Simulation summary

Crystal	Space group	Case	Functional	Remark	Result
tetragonal AlCuGeS4	I-4	aluminum-on-germanium antisite defect (Al_Ge), in the growth environment that most promotes this defect	r2SCAN with HSE06 band edges	further charges may be stable	formation energy with the Fermi level at midgap -0.04 eV
cubic Al20V2Pr	Fd-3m	(110) face, top layer 1.5 Al (out of 5 Al), then a half layer of VAl, 2 Al, 3.5 Al (out of 5 Al) and PrVAl5	r²SCAN	-	outward relaxation of surface Al atoms relative to the slab center -0.18 angstrom
scheelite SrWO4	I41/a	Nb on W's site	r2SCAN with HSE06 band edges	further charges may be stable	no. of unpaired electrons for defect charge +1 0.00; no. of unpaired electrons for defect charge 0 1; no. of unpaired electrons for defect charge -1 0.00
Sr2Ni3CuSi2	P3m1	(10-10) surface, ending in SrNiCu over 2 Si and, on the other side, ending in SrNi2 over 2 Si	r²SCAN	-	mean surface energy γ 1.54 J/m^2; isotropic part of the mean tensile surface stress 0.7 N/m
monoclinic Mn2O4B	P2_1/c	(10-1) face, top layer Mn2O3B, then O	r2SCAN+U	-	outward relaxation of surface B atoms relative to the slab center -0.06 angstrom
rhombohedral ZnMgSe2	R3m	selenium-site vacancy (V_Se), 3a site (0, 0, 0.13), most favorable growth conditions for the defect	r2SCAN+rVV10 with HSE06 band edges	further charges may be stable	formation energy at the VBM for charge state +2 -0.83 eV; formation energy at the VBM for charge state +1 1.17 eV; formation energy at the VBM for charge state 0 2.61 eV; formation energy at the VBM for charge state -1 5.27 eV; formation energy at the VBM for charge state -2 7.90 eV
cubic PbTe2	Pa-3	neutral tellurium-site vacancy (V_Te), tellurium chemical potential at its upper limit	r2SCAN+rVV10	-	energy of formation with atoms fixed at their unrelaxed positions 1.34 eV; change in net magnetic moment 0.0 μB
β-Ga2O3	C2/m	In on Ga's site next to interstitial O	r²SCAN	the host may rearrange around In_Ga–O_i(+2)	(+2/+1) thermodynamic transition level above the valence band edge -0.33 eV